We ran PBEsol on HSE06 geometries on Zr on Al's site in wurtzite AlN in P63mc (charge -1, spin 1, about C3v symmetry, nucleus: N with 3 Al at 1.85 Å and 1 Zr at 2.34 Å, 2.34 Å from the atom with the most spin) and found that its ¹⁴N isotropic hyperfine coupling constant is -2.01 MHz, its ¹⁴N anisotropic hyperfine constant b (A∥ = a + 2b) is -0.48 MHz, its ¹⁴N quadrupole coupling constant e²qQ/h is 0.02 MHz and its Voronoi spin population of the atom is 0.068 electrons.
We ran r²SCAN on HSE06 geometries on a defect pair of a substitutional iron impurity at the gallium site and a substitutional lithium impurity at the gallium site (Fe$_{Ga}$–Li$_{Ga}$) in wurtzite GaN in P6$_{3}$mc (charge 0, spin 5/2, about C1 symmetry, nucleus: N with 3 Ga at 1.94 to 1.96 Å and 1 Li at 2.30 Å, 3.84 Å from the atom with the most spin) (remark: the ground state is unsure; may be spin-contaminated; in a test radical the isotropic part was over 25% off the all-electron value) and found that its ¹⁴N isotropic hyperfine coupling constant is 9.36 MHz and its ¹⁴N anisotropic hyperfine constant b (A∥ = a + 2b) is 6.56 MHz.
When a substitutional magnesium impurity at the boron site (Mg$_{B}$) in B1 N1 in F$\bar{4}$3m (charge +1, spin 1, about C3v symmetry, nucleus: N with 4 B at 1.55 to 1.57 Å, 2.37 Å from the atom with the most spin, mean of 3 alike) is calculated with DD-PBE0 on HSE06 geometries (remark: probably depends on the cell's size), the ¹⁴N isotropic hyperfine coupling constant is 1.45 MHz, the ¹⁴N anisotropic hyperfine constant b (A∥ = a + 2b) is 1.48 MHz, the ¹⁴N quadrupole coupling constant e²qQ/h is 0.39 MHz and the Voronoi spin population of the atom is 0.047 electrons.
When Pd on Si's site in beta-Si3N4 in P63/m (charge -3, spin 1/2, about C1 symmetry, nucleus: N with 3 Si at 1.72 to 1.77 Å, 4.73 Å from the atom with the most spin) is calculated with HSE06 hybrid DFT, the ¹⁴N isotropic hyperfine coupling constant is 3.98 MHz, the ¹⁴N anisotropic hyperfine constant b (A∥ = a + 2b) is 0.54 MHz, the ¹⁴N quadrupole coupling constant e²qQ/h is -2.36 MHz, the EFG asymmetry parameter η is 0.17, the Voronoi spin population of the atom is 0.011 electrons and the s-orbital spin population in the atom's PAW sphere is 0.001 electrons.